DFT results

[LDA] Cd₆Ni [R3̄]: density of electronic states g(E) within roughly 0.2 eV on either side of the Fermi level = 0.330 states/eV per atom
[r²SCAN+D3(BJ)] C16H10ZnN4O2 [P-1], +2.4% uniaxial strain along [100]: average volume per atom = 9.8 Å³ per atom
[PET-OMat-S (machine-learned potential)] In6GaAlN8 [P3m1], +1.2% biaxial strain in the (0001) plane: average volume per atom = 15.0 Å³ per atom
[PET-OMat-S (machine-learned potential)] SnNi2AuIn2 [Cmmm]: enthalpy of formation = -0.15 eV atom⁻¹
[SevenNet-0 (machine-learned potential)] Li₃AuTe₂ [I4₁32]: Voigt–Reuss–Hill shear modulus = 5.36 GPa, VRH-averaged elastic modulus E = 13.88 GPa, elastic stiffness constant C11 = 12.87 GPa, elastic stiffness constant C12 = 10.50 GPa, elastic stiffness constant C44 = 12.74 GPa, Poisson's ratio (Hill) = 0.295
[PBEsol] K₂PbCd₂Te₄ [C2/m], -1% axial strain in the [100] direction: average volume per atom = 34.0 Å³ per atom
[rVV10] C₄H₆Cl₁₀Ge₄ [P1̄], +1% axial strain in the [010] direction: total energy per atom referenced to zero strain = 0.072 meV per atom, uniaxial normal stress (compression negative) = 0.056 GPa
[r²SCAN] Pd8Al [I4/mmm], at 6 GPa: average volume per atom = 14.3 Å³ per atom
[PET-OMat-S (machine-learned potential)] Ba₂CaAs₂ [Cmc2₁] (remark: without LO-TO splitting): maximum zone-center phonon frequency (no LO-TO splitting) = 211 cm⁻¹
[vdW-DF-cx] Pb2ScBiO6 [Fm-3m] (remark: doubtful): hole eff. mass (directional harmonic avg.) = 1.620 m_e
[r²SCAN+rVV10] TiAu₃ [Pm3̄m]: density of electronic states g(E) within roughly 0.2 eV on either side of the Fermi level = 0.935 states/eV per atom, mean Fermi speed = 3.441 10⁵ m/s, degree of spin polarisation around E_F = 45.05 %, maximum spin magnetic moment on a single atom = 1.371 μ_B
[PBEsol] CsScCuF₆ [P312]: average volume per atom = 18.2 Å³ per atom